We ran Boltzmann equation in r2SCAN on GdRhTe (F-43m, No. 216) and found that its off-diagonal fraction κ<sub>OD</sub>/κ<sub>L</sub> at room temperature (BTE, r2SCAN) is 1.68 % and its mean relative phonon linewidth at room temperature (BTE, r2SCAN) is 1.04 %.